DFT results

According to HSE06, Pt_i migration in SiC [P63mc, hexagonal] (4H, charge state +2) has a migration barrier (within the (0 0 1) plane) of 1.93 eV.